Compound & Space group & Theory & Result \\
\hline
Re$_{2}$OsAl$_{4}$Si$_{2}$ & P4/mmm & DFT (r2SCAN) & bulk elastic modulus 216 GPa \\
BaHgTe & P4/nmm & DFT-PBE & calculated density 6.60 g/cm³; decomposition energy (negative if stable) 75 meV atom⁻¹; cohesive energy (E$_{coh}$) 2.63 eV per atom \\
KTiF$_{4}$ & Amm2 & r2SCAN+U & magnetic moment 0.00 Bohr magnetons per atom \\
NaLi5YSb3 & P63mc & hybrid DFT (HSE06) & volume per atom 21.9 Å³ per atom \\
CrSeCl & P$\bar{3}$m1 & r2SCAN+rVV10 & formation energy from the elements -1.19 eV per atom \\
MnFe4Si3 & Cmcm & DFT (r2SCAN) & calculated band gap E$_{g}$ 0.00 eV \\
SrNi$_{2}$Al$_{9}$ & P6/mmm & DFT (r2SCAN) & calculated density 3.54 g/cm³; decomposition energy (negative if stable) -4 meV atom⁻¹; cohesive energy (E$_{coh}$) 4.00 eV per atom; density of states at the Fermi energy 0.30 per eV per atom \\
Li$_{7}$CuO$_{5}$(O$_{2}$)$_{3}$ & Cm & DFT-PBE & volume per atom 9.2 Å³ per atom \\